| formula | case | functional | remark | result |
|---|---|---|---|---|
| In-Ga-Zn oxide (amorphous, 5:1:3 metal atomic ratio) | In atom (bonded to 5 O; to 6 O without the defect; 2.24 Å from the defect) at an O vacancy (charge 0; the missing O was bonded to 3 In and 1 Zn; nearest metals Zn at 1.6 Å, In at 2.0 Å, In at 2.2 Å, In at 2.4 Å and In at 3.6 Å) | HSE06 on r²SCAN geometries | such values missed their lab check, which had only other elements; a learned potential made the glass; it may ionize in a larger cell | ¹¹⁵In quadrupole coupling C_Q (eQV_zz/h) -226 MHz |
| In-Ga-Zn oxide (amorphous, 10:1:1 metal atomic ratio) | In atom (bonded to 6 O at 2.05 to 2.28 Å), quenched sample no. 2, free of defects | r²SCAN with semicore states | such values missed their lab check, which had only other elements; a learned potential made the glass | ¹¹⁵In quadrupole coupling C_Q (eQV_zz/h) -331 MHz |
| In-Ga-Zn oxide (amorphous, 2:1:1 metal atomic ratio) | In atom (bonded to 4 O and 2 H; to 6 O without the defect; 2.07 Å from the defect) at an O vacancy holding two H (charge 0; as two H on metals; the missing O was bonded to 2 In and 2 Zn; nearest metals Zn at 2.0 Å, In at 2.1 Å, In at 2.2 Å, Zn at 2.5 Å and Zn at 3.4 Å) | DFT (r2SCAN) | such values missed their lab check, which had only other elements; a learned potential made the glass; the sign means little, as η is near 1 | ¹¹⁵In quadrupole coupling C_Q (eQV_zz/h) 293 MHz; EFG asymmetry parameter η 0.96 |
| low-density amorphous InGaZnO4 (4.75 g/cm³) | In atom (bonded to 5 O; 3.96 Å from the defect) at an O vacancy holding one H (charge +1; as H on metal; the missing O was bonded to 1 In, 1 Ga and 1 Zn; nearest metals Zn at 1.8 Å, Ga at 2.2 Å, In at 2.2 Å, Ga at 3.2 Å and Zn at 3.7 Å) | LAK on r²SCAN geometries | such values missed their lab check, which had only other elements; a learned potential made the glass | ¹¹⁵In quadrupole coupling C_Q (eQV_zz/h) 356 MHz |